When vanadium platinum silicide (VPt4Si5) (space group P3m1) is calculated with hybrid DFT (HSE06), the formation energy is -0.56 eV/atom.

When strontium zinc fluoride (Sr2ZnF6) (space group I4/mmm) is calculated with DFT-LDA, the formation energy is -3.85 eV/atom.

We ran DFT (r2SCAN) on MoNb2C (space group Cmcm) and found that its formation energy is -0.07 eV/atom.

When tantalum vanadium carbide (TaV2C2) (space group R-3m) is calculated with MACE-MPA-0 (machine-learned potential), the formation energy is -0.57 eV/atom.

When tantalum gallium boride (Ta4GaB) (space group P4/mcc) is calculated with DFT-LDA, the formation energy is -0.45 eV/atom.

We ran OFR2 on full-Heusler MnRh2Si and found that its formation energy is -0.59 eV/atom.

We ran r2SCAN+rVV10 on the Ti-Rh-Al compound TiRh2Al5 (space group P2/m) and found that its formation energy is -0.54 eV/atom.

We ran MACE-MPA-0 (machine-learned potential) on IrPTe (space group Pmn21) and found that its formation energy is -0.46 eV/atom.

We ran MACE-MPA-0 (machine-learned potential) on Ag8Ga (space group I4/mmm) and found that its formation energy is -0.01 eV/atom.

We ran rVV10 on yttrium rhodium indium germanide (YRh2InGe) (space group P4/nmm) (remark: doubtful: it includes the strain energy of another functional's geometry) and found that its formation energy is -0.70 eV/atom.

When zirconium antimonide (Zr3Sb) (space group I-4) is calculated with DFT (PBEsol), the formation energy is -0.54 eV/atom.

When ScGaCl6 (space group C2) is calculated with DFT (r2SCAN) (remark: doubtful: it includes the strain energy of another functional's geometry), the formation energy is -1.84 eV/atom.

We ran r2SCAN+rVV10 on PbZnO2 (space group P4mm) and found that its formation energy is -1.27 eV/atom.

We ran vdW-DF-cx on RhCo (space group C2/m) (remark: doubtful: it includes the strain energy of another functional's geometry) and found that its formation energy is 0.08 eV/atom.

When the La-Ga compound La5Ga4 (space group C2/m) is calculated with DFT (PBEsol), the formation energy is -0.52 eV/atom.

When thallium sodium zinc oxide (TlNaZn3O4) (space group Cm) is calculated with DFT-LDA (remark: doubtful: it includes the strain energy of another functional's geometry), the formation energy is -1.60 eV/atom.

We ran vdW-DF-C09 on Ba4YSbSe8 (space group Cmmm) (remark: doubtful: it includes the strain energy of another functional's geometry) and found that its formation energy is -1.58 eV/atom.

When InAl7As7P (space group Cm) is calculated with PET-OMat-S (machine-learned potential), the formation energy is -0.46 eV/atom.

We ran PET-OMat-S (machine-learned potential) on ReMo2Te6 (space group C2/m) (remark: doubtful: it includes the strain energy of another functional's geometry) and found that its formation energy is -0.07 eV/atom.

We ran hybrid DFT (HSE06) on ordered Zr3Ge0.5Si0.5 (space group P-6m2) (remark: doubtful: it includes the strain energy of another functional's geometry) and found that its formation energy is -0.37 eV/atom.

When W2GeSn3 (space group Cm) is calculated with DFT (r2SCAN), the formation energy is 0.42 eV/atom.

When cesium indium copper selenide (CsInCuSe2) (space group Cmme) is calculated with hybrid DFT (HSE06) (remark: doubtful: it includes the strain energy of another functional's geometry), the formation energy is -0.49 eV/atom.

We ran rVV10+SOC on the La-Y-Pd compound La3Y3Pd8 (space group R3) (remark: doubtful: it includes the strain energy of another functional's geometry) and found that its formation energy is -0.86 eV/atom.

When KAgO2 (space group Cmcm) is calculated with DFT (r2SCAN), the formation energy is -0.82 eV/atom.

We ran MACE-MPA-0 (machine-learned potential) on PbGe3Te4 (space group Pm) and found that its formation energy is -0.17 eV/atom.

We ran DFT-LDA on NaCaSbCl6 (space group P312) (remark: doubtful: it includes the strain energy of another functional's geometry) and found that its formation energy is -1.76 eV/atom.

We ran hybrid DFT (HSE06) on Li2HgGeS3Se (space group P1) (P1 ordered phase, 50% dissimilar pairs) and found that its formation energy is -0.79 eV/atom.

We ran DFT (PBEsol) on the Ca-Hf-Rh compound Ca3HfRh8 (space group P3m1) and found that its formation energy is -0.43 eV/atom.

When cesium copper iridium iodide (Cs2CuIrI6) (space group Fm-3m) is calculated with MACE-MPA-0 (machine-learned potential), the formation energy is -0.74 eV/atom.

We ran rev-vdW-DF2 on Zr2HfSn2Se10 (space group P3m1) and found that its formation energy is -0.95 eV/atom.

We ran hybrid DFT (HSE06) on orthorhombic lanthanum tantalate (remark: doubtful: it includes the strain energy of another functional's geometry) and found that its formation energy is -3.40 eV/atom.

When Ga3Al2N2Sb3 (space group I-4m2) is calculated with MACE-MPA-0 (machine-learned potential) (remark: doubtful: it relaxed to a cell whose proportions differ from the given one's by over 8%), the formation energy is -0.16 eV/atom.